First-principles data

We ran r²SCAN+rVV10 on Rb2CuAsSe4 (Fddd) and found that its signed distance to the hull of all other phases (positive above) is 39 meV per atom.
We ran r²SCAN+rVV10 on LuBiCl6 (Amm2) and found that its signed distance to the hull of all other phases (positive above) is 14 meV per atom.
We ran r2SCAN on CaMgRhH5 (P4/nmm) and found that its signed distance to the hull of all other phases (positive above) is -1 meV per atom.
We ran r2SCAN on Gd2GaGe2 (P4/mbm) and found that its signed distance to the hull of all other phases (positive above) is 49 meV per atom and its total DOS at the Fermi energy is 0.47 per eV per atom.
We ran HSE06 on Na2SiN2 (Ibam) and found that its signed distance to the hull of all other phases (positive above) is 13 meV per atom.
When RbCuO (Cmcm) is calculated with r2SCAN, the signed distance to the hull of all other phases (positive above) is 6 meV per atom.
We ran r²SCAN+U on Li3NiMn2F12 (I41md) and found that its signed distance to the hull of all other phases (positive above) is 23 meV per atom.
When CsLi2Ba2MgF9 (P63/mmc) is calculated with r2SCAN, the signed distance to the hull of all other phases (positive above) is 26 meV per atom.